Compound	Space group	System	Method	Computed band gap Eg [eV]
zinc-blende Sn0.5Ge0.5	-	-	PBE+D3(BJ)	0.0
Si2N2O	Cmc21	-1.6% biaxial strain in the (001) plane	DFT-HSE06	6.8